{"formula": "SiH2Cl2* → SiH2Cl* + Cl* step on Co/Si-terminated CoSi(100) carrying 3.2 preadsorbed N,N'-dimethylacetamidinate (Me-amd) ligands per nm²", "case": "1.56 nm² cell, Me-amd: N,N'-dimethylacetamidinate", "xc": "rev-vdW-DF2", "remark": "this method missed its lab check on clean surfaces' barriers; the layer rearranges into a lower form than its reference; the layer has a lower arrangement that the search missed", "Ea,rev (from separately adsorbed products) [eV]": 1.24}
{"formula": "ZnInGaO4 (indium gallium zinc oxide)", "sg": "R3m, #160", "case": "B incorporated on the In sublattice (B_In), ordered model, charge +3, 1 unpaired electron, B relaxed off the site, no free-carrier scattering, 1e20 defects/cm³, averaged over directions", "xc": "HSE06 (partly with r²SCAN force constants) + T-matrix and Boltzmann transport", "remark": "the same calculation in r2SCAN missed its lab check on dopants that give free carriers; leaves out scattering by the defect's spin or reorientation; the real, disordered material conducts heat much less well", "lattice thermal conductivity at room temperature with defect scattering from the mass difference only [W/m·K]": 22.8}